MoSi2 (moly disilicide) (I4/mmm, #139), Ga_i diffusion
functional: PBEsol on r2SCAN geometries
remark: not checked against measurements; may not be converged with the cell's size
formation energy of the highest transition state for Ga migration, referenced to bulk Ga: 5.89 eV